compound & symmetry & case & functional & remark & ΔE for site exchange of a nearby atom pair [eV] \\
\hline
Y4C7 & P21/c & C and Y on each other's sites, charge: 0 & DFT-r2SCAN & ends as another defect, in which an exchanged atom lies far from the site that it was given & 6.82 \\
Ga4AsP3 & P-43m & As and Ga on each other's sites, charge: 0 & DFT-r2SCAN & - & 3.06 \\
CdSb-type ZnAs & - & As_Zn + Zn_As antisite pair, charge: 0 & DFT-r2SCAN & - & 2.20 \\
β-IrSn₄ & - & Ir_Sn + Sn_Ir antisite pair, charge: 0 & DFT-r2SCAN & - & 2.64 \\